First-principles data

## monoclinic CoPd4Pt3 (C2/m), on the lattice of CoPt3Ni4
PBEsol results
DOS near E_F (about ±0.2 eV): 1.220 states/eV per atom
electron spin polarization in an energy window around E_F: -17.78 %
largest single-site spin moment (m_max): 1.905 Bohr magnetons